According to r2SCAN, an O atom (bonded to 1 In and 2 Ga; 3.03 Å from the defect) at an O vacancy (charge 0; the missing O was bonded to 1 In and 2 Ga; nearest metals In at 1.4 Å, Ga at 1.5 Å, Ga at 2.5 Å, In at 3.4 Å and Ga at 3.6 Å) in amorphous In-Ga oxide (In:Ga = 1:5) (remark: such values missed their lab check; a learned potential made the glass) has a C_Q (e²qQ/h) of ¹⁷O of 5.96 MHz and an EFG asymmetry parameter η of 0.48.

According to LAK on r2SCAN geometries, an O atom (bonded to 1 In and 2 Ga; 3.09 Å from the defect) at an O vacancy holding one H (charge +1; as H on metal; the missing O was bonded to 2 In, 1 Ga and 1 Zn; nearest metals Ga at 1.9 Å, Zn at 2.1 Å, In at 2.3 Å, In at 2.7 Å and In at 3.2 Å) in amorphous phase of In-Ga-Zn-O with 3:2:1 cation stoichiometry (remark: such values missed their lab check; a learned potential made the glass) has a C_Q (e²qQ/h) of ¹⁷O of 5.52 MHz.

According to LAK on r2SCAN geometries, an O atom (bonded to 2 In and 1 Ga; to 2 In and 2 Ga without the defect; 2.43 Å from the defect) at interstitial H (charge -1; as H on metal; nearest metals In at 1.7 Å, In at 2.1 Å, In at 2.9 Å, Ga at 3.0 Å and In at 3.6 Å) in amorphous In-Ga oxide (In:Ga = 3:1) (remark: such values missed their lab check; a learned potential made the glass; usually not the lowest form at this charge; includes a lasting rearrangement of the glass) has a C_Q (e²qQ/h) of ¹⁷O of 4.14 MHz.

At the r2SCAN level, an O atom (bonded to 2 Ga and 1 Zn; 3.16 Å from the defect) at an O vacancy holding one H (charge +1; as H on metal; the missing O was bonded to 1 Ga and 3 Zn; nearest metals Ga at 1.8 Å, Zn at 2.0 Å, Zn at 2.3 Å, Zn at 3.1 Å and Ga at 3.4 Å) in amorphous oxide of Ga and Zn in the atomic ratio 1:2 (remark: such values missed their lab check; a learned potential made the glass; includes a lasting rearrangement of the glass) shows a C_Q (e²qQ/h) of ¹⁷O of 5.39 MHz and an EFG asymmetry parameter η of 0.50.

According to r2SCAN with semicore states, an O atom (bonded to 2 In and 1 Zn at 1.95 to 2.08 Å) in amorphous phase of In-Ga-Zn-O with 2:3:1 cation stoichiometry (defect-free, quenched sample 7) (remark: such values missed their lab check; a learned potential made the glass) has a C_Q (e²qQ/h) of ¹⁷O of 5.31 MHz.

According to r2SCAN with semicore states, an O atom (bonded to 2 Ga and 1 Zn at 1.83 to 1.99 Å) (the lower in coupling of 2 such) in amorphous phase of In-Ga-Zn-O with 1:4:1 cation stoichiometry (defect-free, quenched sample 7) (remark: such values missed their lab check; a learned potential made the glass) has a C_Q (e²qQ/h) of ¹⁷O of 5.23 MHz.

According to LAK on r2SCAN geometries, an O atom (bonded to 1 In and 2 Ga at 1.83 to 2.36 Å) in amorphous oxide of In and Ga in the atomic ratio 1:2 (defect-free, quenched sample 3) (remark: such values missed their lab check; a learned potential made the glass) has a C_Q (e²qQ/h) of ¹⁷O of 4.89 MHz.

At the HSE06 on r2SCAN geometries level, an O atom (bonded to 1 Ga and 3 Zn; 2.78 Å from the defect) at an O vacancy (charge +2; the missing O was bonded to 2 Ga and 2 Zn; nearest metals Ga at 1.9 Å, Zn at 2.2 Å, Zn at 2.3 Å, Ga at 3.3 Å and Zn at 3.6 Å) in amorphous oxide of Ga and Zn in the atomic ratio 1:1 (remark: such values missed their lab check; a learned potential made the glass; includes a lasting rearrangement of the glass) shows a C_Q (e²qQ/h) of ¹⁷O of -4.72 MHz.